First-principles data

At the PET-MAD-S 1.6 (machine-learned potential) level, rhombohedral C5Hf2Mo3 [R-3m] shows a formation energy of -0.4 eV per atom. When Ga2O3 (C2/m) is measured, the formation enthalpy is -1105 kJ/mol. At the PBEsol+D3(BJ) level, CaIrO3-type Ga2O3 [Cmcm] (remark: doubtful: it includes the strain energy of another functional's geometry) shows a formation energy of -1.8 eV per atom.